## trigonal InGa3Se4 [P3m1], under uniaxial strain of +2.4% in the [11-20] direction
PBE+D3(BJ) results
remark: without LO-TO splitting
highest optical phonon frequency at Γ: 293 cm⁻¹

## rhombohedral Nb3V2CN4 [R-3m]
DFT (LDA) results
electronic density of states near the Fermi level (within about 0.2 eV): 0.558 states/eV per atom